- NaBaLaBr6 [P3], +0.5% biaxial strain in the (0001) plane: PBEsol E_strain 0.159 meV atom⁻¹, average in-plane normal stress (+ tensile, − compressive) 0.190 GPa
- Ga₂Al₂BAs₅ [R3m, rhombohedral], -2.4% uniaxial strain along [0001]: r²SCAN E_strain 6.267 meV atom⁻¹, uniaxial normal stress (compression negative) -3.989 GPa
- Fe₄CoNi₃ [P4mm, tetragonal], +3% biaxial strain in the (100) plane: MEAM (force field) E_strain 20.66 meV atom⁻¹, average in-plane normal stress (+ tensile, − compressive) 9.229 GPa
- FeCo8 [I4/mmm], -1% uniaxial strain along [110]: SevenNet-l3i5 (machine-learned potential) E_strain 0.326 meV atom⁻¹, uniaxial normal stress (compression negative) -0.932 GPa
- wurtzite zinc monoselenide [P6₃mc, hexagonal], +1.5% uniaxial strain along [11-20]: Stillinger-Weber (force field) E_strain 1.231 meV atom⁻¹, uniaxial normal stress (compression negative) 1.213 GPa
- dibarium trisilicate [P2₁, monoclinic], -1.5% biaxial strain in the (001) plane: PET-OMAD-S (machine-learned potential) E_strain 2.190 meV atom⁻¹, average in-plane normal stress (+ tensile, − compressive) -1.522 GPa
- delta-oxovanadium(V) phosphate, +2% uniaxial strain along [001], other dimensions held: WC E_strain 2.951 meV atom⁻¹, uniaxial normal stress (compression negative) 3.832 GPa
- Pb2CdSnS4 [P4mm], +1.5% biaxial strain in the (001) plane: PET-OMat-S (machine-learned potential) E_strain 4.218 meV atom⁻¹, average in-plane normal stress (+ tensile, − compressive) 1.718 GPa
- B₇NP₆ [I4̄m2, tetragonal], -1.5% biaxial strain in the (001) plane: SevenNet-0 (machine-learned potential) E_strain 3.087 meV atom⁻¹, average in-plane normal stress (+ tensile, − compressive) -3.068 GPa
- C₁₄H₁₄N₄O₄ [P1̄, triclinic], +1.5% biaxial strain in the (001) plane: rVV10 E_strain 0.168 meV atom⁻¹, average in-plane normal stress (+ tensile, − compressive) 0.223 GPa
- InGa₅AsSb₅ [P3m1, trigonal], -1.2% uniaxial strain along [0001]: PBEsol E_strain 1.086 meV atom⁻¹, uniaxial normal stress (compression negative) -0.925 GPa
- Mo₈Cr [I4/mmm, tetragonal], +2% biaxial strain in the (001) plane: r²SCAN (remark: doubtful) E_strain 20.32 meV atom⁻¹
- Mo₄AlRuN₂ [P6̄m2, hexagonal], -1.5% uniaxial strain along [11-20], other dimensions held: MACE-MPA-0 (machine-learned potential) E_strain 3.409 meV atom⁻¹, uniaxial normal stress (compression negative) -5.935 GPa
- lanthanum orthotantalate [Cmc2₁, orthorhombic], +0.75% shear strain between [001] and [100]: PBEsol E_strain 0.233 meV atom⁻¹, shear component of the stress tensor 0.746 GPa
- C₆H₁₈N₈O₆S₂ [P1̄, triclinic], -1.2% biaxial strain in the (001) plane: SevenNet-0+D3(BJ) (machine-learned potential) E_strain 0.179 meV atom⁻¹, average in-plane normal stress (+ tensile, − compressive) -0.306 GPa
- TiSSe [I2₁2₁2₁, orthorhombic], +2% uniaxial strain along [010], other dimensions held: PET-MAD-S 1.6+D3(BJ) (machine-learned potential) E_strain 0.759 meV atom⁻¹, uniaxial normal stress (compression negative) 0.451 GPa
- YSc₂AlN₄ [C2/m, monoclinic], +1% biaxial strain in the (010) plane: PBEsol E_strain 2.897 meV atom⁻¹, average in-plane normal stress (+ tensile, − compressive) 4.205 GPa
- TiCl2 [Fmm2], +0.5% biaxial strain in the (010) plane: r2SCAN+D3(BJ) E_strain 0.535 meV atom⁻¹, average in-plane normal stress (+ tensile, − compressive) 0.884 GPa
- barium hexafluoronickelate(IV) [R3̄m, rhombohedral], +4.5% biaxial strain in the (0001) plane, other dimensions held: r²SCAN E_strain 15.35 meV atom⁻¹, average in-plane normal stress (+ tensile, − compressive) 4.088 GPa
- La₂NiO₄ [I4/mmm, tetragonal], +1.5% uniaxial strain along [001]: PBEsol (remark: not the ground state; doubtful) E_strain 1.199 meV atom⁻¹, uniaxial normal stress (compression negative) 2.089 GPa
- ordered Y₃Sc₀.₅Ga₀.₅N₄ [P2/m, monoclinic], -1.5% biaxial strain in the (001) plane: PBEsol E_strain 7.595 meV atom⁻¹, average in-plane normal stress (+ tensile, − compressive) -6.098 GPa
- Zn₃SnHg₂S₆ [P1, triclinic], -2.4% uniaxial strain along [100]: r²SCAN E_strain 1.982 meV atom⁻¹, uniaxial normal stress (compression negative) -1.067 GPa
- stannite copper cadmium tin sulphide, +1% uniaxial strain along [100]: MACE-MPA-0+D3(BJ) (machine-learned potential) E_strain 0.211 meV atom⁻¹, uniaxial normal stress (compression negative) 0.331 GPa
- Ba₂PbTiO₆ [Fm3̄m, cubic], +3% biaxial strain in the (001) plane: PBEsol E_strain 20.58 meV atom⁻¹, average in-plane normal stress (+ tensile, − compressive) 7.686 GPa